Calculated properties

[r²SCAN+rVV10] C₂₈H₁₂F₄I₂N₂ (#2): electron effective mass = 9.30 electron masses